Calculated properties

PBE run on MnZn5O6 in Cm (remark: not the ground state) finished: mean Mn-site bond distance (CN = 4) = 2.038 Å